First-principles data

Within r²SCAN (Psi4), H3Si-SiH3 bond activation by insertion of N(NH2) is found to have an energy of the insertion transition state relative to the free reactants of -8.41 kJ mol⁻¹, an energy of reaction of -280.82 kJ mol⁻¹ and an E_T − E_S of the attacking species of 33.56 kJ mol⁻¹.
H3C-SiH3 bond activation by insertion of Al(CH3) was studied in CCSD(T) at the basis limit, where its energy of the insertion transition state relative to the free reactants equals 129.60 kJ mol⁻¹, its energy of reaction equals -110.22 kJ mol⁻¹ and its E_T − E_S of the attacking species equals 205.22 kJ mol⁻¹.